DFT results

r2SCAN meta-GGA predicts that ScHfSnN in P63mc has a heat of formation of -1.3 eV per atom.
r²SCAN+SOC predicts that Ag2HgSnTe4 in I-42m, tetragonal has a heat of formation of -0.2 eV per atom.
PET-OMat-S (machine-learned potential) predicts that AsCu3S3Se in R3m, rhombohedral has a heat of formation of -0.2 eV per atom.
DFT (PBEsol) predicts that Hg2STe3Zn2 in R3m, rhombohedral has a heat of formation of -0.3 eV per atom.
HSE06 hybrid DFT predicts that AlB8Hf2Ta in P6/mmm, hexagonal (remark: doubtful: it includes the strain energy of another functional's geometry) has a heat of formation of -0.7 eV per atom.
r²SCAN+D3(BJ) predicts that Ag2CsLiTe2 in P-3m1, trigonal has a heat of formation of -0.7 eV per atom.
HSE06 hybrid DFT predicts that Ag2CuSr in R3m, rhombohedral has a heat of formation of -0.1 eV per atom.
r2SCAN meta-GGA predicts that C4Mo2SiTi in P3m1, trigonal has a heat of formation of 0.1 eV per atom.
mBEEF gives Ti3MoIr2 in Cmmm a heat of formation of -0.8 eV per atom.
DFT (PBEsol) gives C2Fe in Pmmn, orthorhombic a heat of formation of 0.5 eV per atom.
HSE06 hybrid DFT gives MgCdSi2Sb4 in I-4 (remark: doubtful: it includes the strain energy of another functional's geometry) a heat of formation of -0.1 eV per atom.
MS2 gives As2B4PSb in R3m, rhombohedral (remark: doubtful: it includes the strain energy of another functional's geometry) a heat of formation of 0.0 eV per atom.